Computed values

HSE06 run on monoclinic F5 O1 Sn2 (space group C2/m), P dopant on an O site (PO), 1-in-4 replacement (remark: doubtful: it includes the strain energy of another functional's geometry) finished: substitution energy = 5.17 eV
HSE06 run on trigonal Ir2 Mg3 Y3 Zn1 (space group P31m), Zr dopant on an Y site (ZrY), 1-in-9 replacement finished: substitution energy = 0.46 eV
HSE06 run on monoclinic Co2 Ni1 Pd3 (space group Cm), Ga dopant on a Ni site (GaNi), 1-in-6 replacement (remark: doubtful: the cells may be in different spin or electronic states, so their differences needn't come from the stated change) finished: substitution energy = -0.84 eV
PBEsol run on tetragonal Pd3 Ru1 Sc4 (space group P4/mmm), Ni dopant on a Ru site (NiRu), 1-in-4 replacement finished: substitution energy = 0.44 eV